Calculations on Cu6Ag2RhNi3 [I4mm] with HSE06 yield a net magnetization of 0.15 μB per atom.

With vdW-DF2, we obtain for VTe2 [R3m] a net magnetization of 0.30 μB per atom.

With HSE06, we obtain for a slab cut parallel to the (11-20) plane of Fe2LaSi (ca. 8 Å thick, in the ordered crystal's own setting, outermost Fe sites occupied by Os) a net magnetization of 0.66 μB per atom.

Calculations on a Ni5Fe2(11-20) slab [R-3m] (film 6.1 angstroms in thickness) with r2SCAN yield a net magnetization of 1.39 μB per atom.

Calculations on a NiCo5(10-10) slab [P-62m] (film 14.8 angstroms in thickness) with r2SCAN yield a net magnetization of 1.65 μB per atom.

Calculations on a slab cut parallel to the (001) plane of Sn6Fe4Y (ca. 9 Å thick, in the ordered crystal's own setting, outermost Sn sites occupied by Pb) with HSE06 yield a net magnetization of 0.94 μB per atom.

With HISS, we obtain for a VMnKF6(11-20) slab [P312] (film 10.9 angstroms in thickness) a net magnetization of 0.78 μB per atom.

With HSEsol, we obtain for Na2UI6 [R-3] a net magnetization of 0.22 μB per atom.

With PBEsol, we obtain for the (001) surface of CrPd3Au [C2/c] (6.8 Å film) (remark: not the ground state) a net magnetization of 0.74 μB per atom.

Calculations on a CrBaS3(10-10) slab [P63/mmc] (film 11.4 angstroms in thickness) with PBEsol yield a net magnetization of 0.36 μB per atom.

With r2SCAN, we obtain for an AlFe2(0001) slab [P-3m1] (film 7.6 angstroms in thickness) a net magnetization of 1.73 μB per atom.

Calculations on NiBaF4 [Cmc21] with HSE06 yield a net magnetization of 0.33 μB per atom.

With PBEsol, we obtain for Pd5Co [Cmmm] a net magnetization of 0.63 μB per atom.

With SCAN, we obtain for La2Fe4AsPN2 [Amm2] a net magnetization of 1.24 μB per atom.

With HSE06, we obtain for a Cu2NiMn(100) slab [I4/mmm] (film 3.5 angstroms in thickness) a net magnetization of 1.37 μB per atom.

Calculations on SrNi2F6 [P-31m] with r2SCAN yield a net magnetization of 0.44 μB per atom.

With PBEsol, we obtain for a Pt2Fe2V(001) slab [C2/m] (film 8.5 angstroms in thickness) (remark: doubtful) a net magnetization of 0.87 μB per atom.

Calculations on a slab cut parallel to the (001) plane of Ni4S (roughly 10 Å in thickness, outermost Ni sites occupied by Mn) with r2SCAN yield a net magnetization of 0.97 μB per atom.

With HSE12s, we obtain for a perovskite VYO3(001) slab [Pnma] (film 5.2 angstroms in thickness) a net magnetization of 0.40 μB per atom.

Calculations on the (110) surface of MnFe4Ni5 [P4/m] (11.7 Å film) with PBEsol yield a net magnetization of 1.67 μB per atom.

Calculations on Hf3Mn2S8 [C2/m] with GAM yield a net magnetization of 0.77 μB per atom.

Calculations on InZnCo2Ir2Hf2 [P-4m2] with r2SCAN yield a net magnetization of 0.16 μB per atom.

With HSE12s, we obtain for a B19 AuTi(100) slab (film 9.2 angstroms in thickness) (remark: doubtful: the cells may be in different spin or electronic states, so their differences needn't come from the stated change) a net magnetization of 0.91 μB per atom.

With PBEsol+SOC, we obtain for the (010) surface of Ni5Ge [Cmmm] (5.2 Å film) a net magnetization of 0.23 μB per atom.